Simulation summary

We ran r²SCAN on In on Zr's site at the I2 stacking fault on (0001) in Zr in P63/mmc (remark: not checked against measurements) and found that its segregation energy (on the site nearest the fault plane, negative if bound) is -0.279 eV.

When Sn-doped monoclinic ZrO2 (P21/c) with 3.12% of cation sites doped and uncompensated O vacancies on 1.56% of O sites (fully relaxed, single Zr31SnO63 SQS) is calculated with HSE06 on r2SCAN+rVV10 geometries (remark: not checked against measurements), the energy relative to the polar Pca21 phase is -46.6 meV per formula unit.

When gaseous TaF4(NH2) (name: amidotetrafluorotantalum) is calculated with B2GP-PLYP-D3(BJ)//ωB97X-D3(BJ) (remark: not checked against measurements), the vertical ionization energy is 11.31 eV, the adiabatic ionization energy is 9.99 eV, the vertical electron affinity is 0.16 eV, the adiabatic electron affinity is 0.69 eV and the anion vertical detachment energy is 1.32 eV.

When the gas-phase ion-pair formation e⁻ + MoCl4(OtBu) → MoCl4⁻ + OtBu⁺ (rearranged) + e⁻ is calculated with B2GP-PLYP-D3(BJ)//ωB97X-D3(BJ) (remark: not checked against measurements), the thermochemical threshold energy at 0 K is 5.98 eV.

When the gas-phase dissociative electron attachment e⁻ + SnH2(tBu) → SnH2⁻ + tBu is calculated with B2GP-PLYP-D3(BJ)//ωB97X-D3(BJ) (remark: not checked against measurements), the thermochemical threshold energy at 0 K is 0.25 eV.

When an F atom (bonded to Si of the surface) of reacted WF6 (split into CH3F5W (with CH3 from the slab, with no bond to the surface) and F (on Si)) on low-cristobalite SiO2(101) with surface Si–CH3 species at an areal density of 4.9 nm⁻² (surface coverage 0.61 nm⁻²) is calculated with HSE06 ΔSCF on r2SCAN+rVV10 geometries (remark: not checked against measurements; other products may be lower), the core-level F 1s binding-energy shift (relative to F bonded to W in gaseous WF6) is -1.79 eV.

When an O atom (bonded to 2 In and 1 Ga; 3.73 Å from the defect) at interstitial H (charge -1; as H on metal; nearest metals In at 1.8 Å, In at 2.0 Å, Ga at 2.8 Å, In at 3.1 Å and Zn at 3.2 Å) in amorphous In-Ga-Zn oxide (In:Ga:Zn = 2:2:1) is calculated with r²SCAN (remark: not checked against measurements; a learned potential made the glass; usually not the lowest form at this charge; without the cell's charged background, about 0.2 eV higher per unit of positive charge; with the core hole its sign may differ), the initial-state O 1s binding-energy shift (relative to its element's mean in the defect-free film) is 0.04 eV and the initial-state O 1s binding-energy shift (relative to the same atom without the defect) is -0.24 eV.

When the reaction SnH3* → SnH* + H2(g) (elimination from an adsorbed fragment; the group's H leaves with one of its own H atoms) at the two atoms of one dimer (Si-SnH3 and Si-H) on Si(001)-(2×1) with all other surface sites capped by H (surface cell area 2.36 nm²) is calculated with ωB97M-V//r2SCAN+rVV10 with a CCSD(T) cluster correction (remark: not checked against measurements; a higher saddle may lie on the way; a lower path may exist; the surface rearranged as it relaxed), the activation barrier is 1.49 eV and the reverse barrier (from the adsorbed products) is 0.94 eV.

We ran r²SCAN on silicon-site nickel (Ni_Si) in β-SiC (global-minimum configuration found for each charge state) (remark: not checked against measurements) and found that its transition level above valence band (0/-1) is 0.86 eV, its pressure coefficient of the transition level's height above the valence band (0/-1) is 8 meV/GPa and its pressure coefficient of the transition level's depth below the conduction band (0/-1) is -11 meV/GPa.

We ran r²SCAN on alpha-Ca (structure optimized with r2SCAN) and found that its product ρλ of resistivity and mean free path (constant mean free path) is 12.7 ×10⁻¹⁶ Ω m².

When the reaction [C2H3O2]* + Mo(CO)6 → [C2H3O2]Mo(CO)5* + CO at a full inhibitor layer of acetic acid (bound by AcOH + OH* → C2H3O2* + H2O; 5.4 per nm²) on amorphous Al2O3 surface with an OH density of 7.2 nm⁻² (surface cell area 1.11 nm², p = 10 Pa) is calculated with transition-state theory on optB88-vdW//r2SCAN+rVV10 (remark: not checked against measurements; one patch of a glass that a learned potential made; the reference layer relaxed to a lower form; the slab has a lower form; with estimated vibrations), the Arrhenius activation energy of the reaction from the adsorbed state (250 °C) is 1.25 eV, the log10 of the rate constant of the reaction from the adsorbed state in s⁻¹ (250 °C) is 1.0, the log10 of the reverse rate constant in s⁻¹ (250 °C) is 7.2 and the log10 of the reaction probability per collision (250 °C) is -9.8.

When wurtzite AlN:Be (12.5% of cation sites) with compensating N vacancies (4.17% of N sites) (zero stress, single Al42Be6N46 SQS, monodomain state) is calculated with LDA (remark: not checked against measurements), the elastic constant C11 is 358 GPa, the elastic constant C12 is 135 GPa, the elastic constant C13 is 108 GPa, the elastic constant C33 is 332 GPa and the elastic constant C44 is 104 GPa.